r2SCAN+rVV10 run on As3C14Cs2 in P-1, #2 finished: net magnetic moment = 0.0 μB/atom
RPBE run on (001)-oriented Au6MgPd surface in I4/mmm, #139 finished: adsorption energy of H by RPBE = 0.20 eV, adsorption energy of CO by RPBE = -0.20 eV, adsorption energy of H less that of CO by RPBE = 0.40 eV
r2SCAN run on Zr3Pt4As4 in P-43m, (310) surface (remark: may be polar) finished: surface energy = 1.4 J/m2
HSE06 run on GaKSe2 in I4/mcm, #140 finished: formation energy = -1.1 eV/atom
r2SCAN+rVV10 run on (10-11)-oriented Ba2O surface in P-3m1, #164 (remark: perhaps lowered by a distortion) finished: surface energy = 0.4 J/m2
r2SCAN run on Ta5Nb3O20 in C2/m finished: net magnetic moment = 0.0 μB/atom
HSE06 run on CuHgAlTe3 in C2221 finished: computed least direct gap = 1.31 eV
PBEsol run on NaReO3 in Pm-3m, (211) surface finished: work function = 4.3 eV
r2SCAN run on Ag2CsTe2 in P4/mmm, #123, non-spin-polarized finished: volume = 32 Å³/atom
r2SCAN+rVV10 run on (001)-oriented RbTe4Y surface in P4/nbm, #125 finished: ionization energy = 1.3 eV
r2SCAN run on CoBeSi in Pnma finished: formation energy = -0.2 eV/atom
r2SCAN run on GeNaO5RbTi in Aem2, #39 finished: formation energy = -2.3 eV/atom
r2SCAN run on Hf5N12Ta3 in Pm, #6 finished: formation energy = -1.5 eV/atom
r2SCAN run on W in Pm-3n finished: shear modulus = 144 GPa, Young's modulus = 375 GPa; vs measured: W (Im-3m): Young's modulus 411 GPa (isotropic); W (bcc, Im-3m): shear modulus 161 GPa
HSE06 run on Ir8K15O30Sc7 in Cm, #8 finished: formation energy = -1.8 eV/atom
r2SCAN run on AlInRh2 in P4/mmm, #123 finished: shear modulus = 84 GPa, Young's modulus = 219 GPa